{"formula": "reaction Ni(EtCp)* → Ni* + (EtCp)* on Al-terminated Ni2Al3(10-11)", "xc": "harmonic transition-state theory on RPBE//rev-vdW-DF2", "remark": "the surface itself rearranges; DFT didn't follow the whole path", "log10 of the forward rate coefficient in s⁻¹ at 200 °C": -8.2, "log10 of the forward rate coefficient in s⁻¹ at 300 °C": -4.7, "log10 of the forward rate coefficient in s⁻¹ at 400 °C": -2.2}
{"formula": "the reaction MoCl4* → MoCl3* + Cl* on Mo(321) precovered with 7.2 CO per nm²", "case": "1.11 nm² cell", "xc": "harmonic transition-state theory on r2SCAN+rVV10//rev-vdW-DF2", "remark": "the same calculation in rev-vdW-DF2 missed its lab check on clean surfaces' barriers; the layer rearranges into a higher form than its reference, and a lower one may exist; only an estimate, as no saddle converged; may be too fast, as any rise to the separated fragments isn't counted; further bonds break past the saddle", "log10 of the forward rate coefficient in s⁻¹ at 200 °C": 4.3, "log10 of the forward rate coefficient in s⁻¹ at 300 °C": 5.8, "log10 of the forward rate coefficient in s⁻¹ at 400 °C": 6.8, "base-10 logarithm of the reaction probability per incident gas molecule at 300 °C, if not blocked by the layer": 0.0}
{"formula": "elementary step MoF6* → MoF5* + F* on the Si termination of Mo3Si(110) at 7.4 nm⁻² Cl precoverage", "case": "slab cell with a surface area of 1.35 nm²", "xc": "harmonic transition-state theory on r2SCAN+rVV10//rev-vdW-DF2", "remark": "the same calculation in rev-vdW-DF2 missed its lab check on clean surfaces' barriers; the layer rearranges into a higher form than its reference, and a lower one may exist; may be too fast, as any rise to the separated fragments isn't counted", "log10 of the forward rate coefficient in s⁻¹ at 200 °C": 10.8, "log10 of the forward rate coefficient in s⁻¹ at 300 °C": 11.1, "log10 of the forward rate coefficient in s⁻¹ at 400 °C": 11.3}
{"formula": "reaction Ir(EtCp)(chd)* + H* → Ir(chd)* + EtCpH* on Ir(211)", "case": "EtCpH: 1-ethylcyclopentadiene, chd: 1,3-cyclohexadiene", "xc": "harmonic transition-state theory on r2SCAN+rVV10//rev-vdW-DF2", "remark": "the same calculation in rev-vdW-DF2 missed its lab check on barriers; an adsorbate's ring lies on the surface, and has nearly left its metal; close to its periodic image, so may depend on the cell's size; a lower path, on which other bonds change too, may exist; a much lower path may exist; only an estimate, as no saddle converged", "log10(kf/s⁻¹) at 200 °C, per site at unit coverages": -11.4, "log10(kf/s⁻¹) at 300 °C, per site at unit coverages": -6.9, "log10(kf/s⁻¹) at 400 °C, per site at unit coverages": -3.8}
{"formula": "reaction Rh(cod)(Cp)* + H* → Rh(cod)* + CpH* on Rh(211) precovered with 11.2 H per nm²", "case": "1.78 nm² cell, cod: 1,5-cyclooctadiene", "xc": "harmonic transition-state theory on r2SCAN+rVV10//rev-vdW-DF2", "remark": "the same calculation in rev-vdW-DF2 missed its lab check on clean surfaces' barriers; an adsorbate's ring lies on the surface, and has nearly left its metal; the barrier may be too high, as the path starts above the reactants' lowest state; the barrier may be too low, as DFT didn't follow the whole path; DFT didn't follow the whole path; the slab's lower magnetic state isn't used; may be too fast, as any rise to the separated fragments isn't counted", "log10(kf/s⁻¹) at 200 °C, per site at unit coverages": -1.9, "log10(kf/s⁻¹) at 300 °C, per site at unit coverages": 0.6, "log10(kf/s⁻¹) at 400 °C, per site at unit coverages": 2.4}
{"formula": "Al(C2H5)3* → Al(C2H5)2* + C2H5* on Br-precovered (6.9 nm⁻²) Al/Sc-terminated Al3Sc(111)", "case": "slab cell with a surface area of 1.16 nm²", "xc": "harmonic transition-state theory on rev-vdW-DF2", "remark": "this method missed its lab check on clean surfaces' barriers; may be too fast, as any rise to the separated fragments isn't counted", "log10 of the forward rate coefficient in s⁻¹ at 200 °C": 0.5, "log10 of the forward rate coefficient in s⁻¹ at 300 °C": 2.6, "log10 of the forward rate coefficient in s⁻¹ at 400 °C": 4.1, "base-10 logarithm of the reaction probability per incident gas molecule at 300 °C, if not blocked by the layer": -10.3}
{"formula": "reaction Ru(dmbd)(CO)3* → Ru(dmbd)(CO)2* + CO* on Ru(10-15) precovered with 5.9 CO per nm²", "case": "1.69 nm² cell, dmbd: 2,3-dimethylbutadiene", "xc": "harmonic transition-state theory on r2SCAN+rVV10//rev-vdW-DF2", "remark": "the same calculation in rev-vdW-DF2 missed its lab check on clean surfaces' barriers; no saddle, and the path may rise further; may be too fast, as any rise to the separated fragments isn't counted", "log10 of the forward rate coefficient in s⁻¹ at 200 °C": 8.6, "log10 of the forward rate coefficient in s⁻¹ at 300 °C": 9.3, "log10 of the forward rate coefficient in s⁻¹ at 400 °C": 9.8}
{"formula": "AlH(CH3)2Cl* → AlH(CH3)2* + Cl* step on a η2-CuAl(001) slab with Al/Cu termination, Miller indices referred to axes b < c < a", "xc": "harmonic transition-state theory on r2SCAN+rVV10//rev-vdW-DF2", "remark": "the same calculation in rev-vdW-DF2 missed its lab check on barriers", "log10 of the forward rate coefficient in s⁻¹ at 200 °C": 9.7, "log10 of the forward rate coefficient in s⁻¹ at 300 °C": 10.0, "log10 of the forward rate coefficient in s⁻¹ at 400 °C": 10.2, "log10(k_rev/s⁻¹) at 300 °C, per site at unit coverages": 9.2}
{"formula": "CH3CH(CH3)NCHCHNC(CH3)CH3(ads) → CH3CH(CH3)NCHCHNC(CH2)CH3(ads) + H(ads) on NiSi(010) (Ni/Si termination, b < a < c)", "xc": "harmonic transition-state theory on rev-vdW-DF2", "remark": "this method missed its lab check on barriers", "log10 of the forward rate coefficient in s⁻¹ at 200 °C": 4.8, "log10 of the forward rate coefficient in s⁻¹ at 300 °C": 6.3, "log10 of the forward rate coefficient in s⁻¹ at 400 °C": 7.3, "log10(k_rev/s⁻¹) at 300 °C, per site at unit coverages": 3.2}
{"formula": "AlCl3* dissociating to AlCl2* + Cl* on Al/Ni-terminated NiAl(110) at 3.0 Me-amd/nm²", "case": "1.64 nm² cell, Me-amd: N,N'-dimethylacetamidinate", "xc": "harmonic transition-state theory on rev-vdW-DF2", "remark": "this method missed its lab check on clean surfaces' barriers; may be too fast, as any rise to the separated fragments isn't counted", "log10 of the forward rate coefficient in s⁻¹ at 200 °C": 11.0, "log10 of the forward rate coefficient in s⁻¹ at 300 °C": 11.3, "log10 of the forward rate coefficient in s⁻¹ at 400 °C": 11.5}
{"formula": "the reaction CH2C(O)O* → CHC(O)O* + H* on Pt(111)", "xc": "harmonic transition-state theory on rev-vdW-DF2", "remark": "this method missed its lab check on barriers", "log10 of the forward rate coefficient in s⁻¹ at 200 °C": 8.1, "log10 of the forward rate coefficient in s⁻¹ at 300 °C": 9.0, "log10 of the forward rate coefficient in s⁻¹ at 400 °C": 9.7, "log10(k_rev/s⁻¹) at 300 °C, per site at unit coverages": 7.0}
{"formula": "cleavage of AlI3* into AlI2* and I* on RhAl(110) with Al/Rh termination and 4.9 preadsorbed I per nm²", "case": "slab cell with a surface area of 1.01 nm²", "xc": "harmonic transition-state theory on r2SCAN+rVV10//rev-vdW-DF2", "remark": "the same calculation in rev-vdW-DF2 missed its lab check on clean surfaces' barriers; an adsorbed state may be short-lived; the barrier may be too high, as the path starts above the reactants' lowest state; no saddle, and the path may rise further; may be too fast, as any rise to the separated fragments isn't counted", "log10 of the forward rate coefficient in s⁻¹ at 200 °C": 9.5, "log10 of the forward rate coefficient in s⁻¹ at 300 °C": 10.0, "log10 of the forward rate coefficient in s⁻¹ at 400 °C": 10.4}